Simulation summary

We ran DFT-r2SCAN on Nb12IrSn3 in Pmmm, No. 47 and found that its ωp is 2.28 eV, its r.m.s. Fermi speed is 2.09 ×10⁵ m/s, its ρλ is 21.8 ×10⁻¹⁶ Ω m², its lowest plasma frequency ωp is 2.07 eV, its maximum plasma frequency is 2.47 eV and its figure of merit ρλ along the optimal transport axis is 18.6 ×10⁻¹⁶ Ω m².

When MgAg8Ga2 in C2/m, No. 12 is calculated with DFT-r2SCAN, the ωp is 6.73 eV, the r.m.s. Fermi speed is 10.8 ×10⁵ m/s, the ρλ is 12.4 ×10⁻¹⁶ Ω m², the lowest plasma frequency ωp is 6.36 eV, the maximum plasma frequency is 7.02 eV and the figure of merit ρλ along the optimal transport axis is 11.6 ×10⁻¹⁶ Ω m².

When Ti5Nb2Rh in Fmm2, No. 42 is calculated with DFT-r2SCAN, the ωp is 4.47 eV, the r.m.s. Fermi speed is 3.08 ×10⁵ m/s, the ρλ is 8.72 ×10⁻¹⁶ Ω m², the lowest plasma frequency ωp is 4.14 eV, the maximum plasma frequency is 4.63 eV and the figure of merit ρλ along the optimal transport axis is 7.81 ×10⁻¹⁶ Ω m².

When Ti4W in P21/m, No. 11 is calculated with DFT-r2SCAN, the ωp is 2.32 eV, the r.m.s. Fermi speed is 1.69 ×10⁵ m/s, the ρλ is 17.1 ×10⁻¹⁶ Ω m², the lowest plasma frequency ωp is 2.21 eV, the maximum plasma frequency is 2.40 eV and the figure of merit ρλ along the optimal transport axis is 15.3 ×10⁻¹⁶ Ω m².